First-principles data

In$_{4}$SSe$_{5}$, nanosheet by DFT-PBE (remark: doubtful) → CBM effective mass 0.26 m_e
cubic perovskite BaTiO$_{3}$, -4.5% biaxial strain parallel to (110), zero out-of-plane strain by GLLB-SC → CBM effective mass 0.66 m_e; vs experiment: unstrained BaTiO3 (phase not stated): electron mass = 10 m_e (smallest effective mass, slightly oxygen-deficient)
Li$_{2}$KInF$_{6}$ (space group No. 225) by DFT-PBEsol → CBM effective mass 0.65 m_e
delafossite CuTaN2 (space group R-3m) by TPSS (remark: doubtful) → CBM effective mass 0.33 m_e
Li$_{2}$BiGaO$_{4}$ (space group No. 164) by DFT (LDA) → CBM effective mass 0.30 m_e
CdSc$_{2}$Te$_{4}$ (space group No. 82), uniaxially strained by -4.5% along [001] by DFT-r2SCAN → CBM effective mass 0.58 m_e
Al$_{2}$AsSb (space group No. 115) by LDA (VWN) → CBM effective mass 0.11 m_e
CaTiO$_{3}$ (space group No. 148) by DFT-r2SCAN → CBM effective mass 2.82 m_e
Sb$_{4}$S$_{3}$Se$_{3}$ (space group No. 6), uniaxially strained by +0.5% along [010] by r²SCAN+D3(BJ) → CBM effective mass 0.39 m_e
CsRbPtI$_{6}$ (space group No. 216) by DFT-PBE → CBM effective mass 0.42 m_e
Ba$_{2}$BiTaO$_{6}$ (space group No. 148), under biaxial strain of +1% in the (0001) plane by DFT-PBEsol → CBM effective mass 0.49 m_e
Sr2HfZrO6 (space group P4/mcc) by DFT-PBEsol → CBM effective mass 0.67 m_e
K5AgS3 (space group P-62m), +1.5% biaxial strain in the (0001) plane by DFT-PBE → CBM effective mass 0.31 m_e
Sr$_{3}$HfTi$_{2}$O$_{9}$ (space group No. 164) by DFT-r2SCAN → CBM effective mass 0.66 m_e
In$_{2}$AlP$_{2}$As (space group No. 156) by DFT-PBEsol → CBM effective mass 0.06 m_e
ZnSiN2 (space group R-3m) by DFT-PBE → CBM effective mass 0.43 m_e
chalcopyrite AgInS2 (space group I-42d), -3% biaxial strain in the (110) plane by optB88-vdW → CBM effective mass 0.08 m_e
Ga$_{5}$AlP$_{6}$ (space group No. 156), under uniaxial strain of +1% in the [1-100] direction, other dimensions fixed by DFT (LDA) → CBM effective mass 0.16 m_e
WMo$_{3}$Se$_{8}$ (space group No. 25), under biaxial strain of +0.75% in the (010) plane by rev-vdW-DF2 (remark: doubtful) → CBM effective mass 0.92 m_e
ReLi2Cl6 (space group R-3) by rSCAN (remark: not the ground state; doubtful) → CBM effective mass 2.34 m_e
MoTiNa$_{2}$O$_{6}$ (space group R3), +3% biaxial strain in the (0001) plane, other dimensions held by DFT-PBEsol (remark: doubtful) → CBM effective mass 1.51 m_e
InGaN$_{2}$ (space group No. 8), uniaxially strained by +1.5% along [010] by DFT-PBE → CBM effective mass 0.05 m_e
calcite-type GaBO$_{3}$ (space group No. 167), uniaxially strained by -1.5% along [1-100] by DFT-PBEsol → CBM effective mass 0.59 m_e
MgCdZn$_{4}$O$_{6}$ (space group No. 156) by DFT-PBE → CBM effective mass 0.15 m_e
tetragonal Sr$_{2}$MgWO$_{6}$, under biaxial strain of -3% in the (001) plane by DFT-PBE (remark: doubtful) → CBM effective mass 1.32 m_e
RbCuH$_{2}$O$_{2}$ (space group No. 5), constrained to the KCuH$_{2}$O$_{2}$ lattice by DFT-r2SCAN → CBM effective mass 0.77 m_e
Li$_{3}$SrAlTe$_{4}$ (space group No. 215) by DFT (LDA) → CBM effective mass 0.30 m_e
ZrTi$_{3}$O$_{8}$ (space group No. 71), under biaxial strain of +2% in the (001) plane by DFT-r2SCAN (remark: doubtful) → CBM effective mass 1.11 m_e
CuMn$_{2}$SbSe$_{4}$ (space group No. 8) by DFT-PBEsol (remark: doubtful: the gap is so narrow that the bands may be inverted) → CBM effective mass 0.56 m_e
GeBi$_{3}$SbTe$_{7}$ (space group No. 156), under biaxial strain of -1.5% in the (0001) plane by DFT (LDA) (remark: doubtful) → CBM effective mass 0.11 m_e
Ge$_{2}$O$_{3}$ (space group No. 63) by r²SCAN+rVV10 → CBM effective mass 0.81 m_e
InGa$_{3}$S$_{4}$ (space group No. 156) by PBEsol+D3(BJ) → CBM effective mass 0.17 m_e